{"formula": "amorphous InGaZnO4 (cooled at 270 K/ps)", "case": "Zn atom (neighbours O at 1.92, 1.98 and 2.00 Å; H at 1.70 Å; nearest metal Zn at 2.82 Å; 1.7 Å from the defect) at interstitial H (charge -1; as H on metal; nearest metals Zn at 1.7 Å, In at 1.8 Å, Ga at 2.5 Å, Zn at 3.3 Å and Zn at 3.3 Å)", "xc": "r²SCAN ΔSCF", "remark": "not checked against measurements; a learned potential made the glass; usually not the lowest form at this charge; without the cell's charged background, about 0.2 eV higher per unit of positive charge", "Zn 2p XPS binding energy shift vs. the mean over Zn atoms in the defect-free film [eV]": 0.24}
{"formula": "SiH₂Cl on the Si-terminated tetragonal MoSi₂(112) surface at an initial F coverage of 14.5 atoms/nm²", "case": "A = 1.24 nm²", "xc": "rev-vdW-DF2", "remark": "the surface itself rearranges; the layer rearranges into a higher form than its reference, and a lower one may exist; the layer has a lower arrangement that the search missed; may include a further rebuilding of the surface", "net QTAIM charge on the adsorbate [e]": 0.23, "adsorption-induced work function shift Δφ [eV]": -0.56, "highest harmonic vibrational frequency of the adsorbate [cm⁻¹]": 2220}
{"formula": "beta-gallium oxide", "case": "Cr_Ga, lowest formation energy configuration for each q", "xc": "DD-r²SCAN", "remark": "not checked against measurements", "relaxation volume in charge state 0 [Å^3]": 0.5}
{"formula": "the reaction NiCp2(g) + 2/3 Si3H8(g) → NiSi2(s) + 2 CpH(g) + 5/3 H2(g)", "xc": "ωB97M(2) with measured sublimation enthalpies and rev-vdW-DF2's formation energy of the solid", "remark": "the same calculation in ωB97M-V missed its lab check", "298 K reaction enthalpy [eV]": -1.47}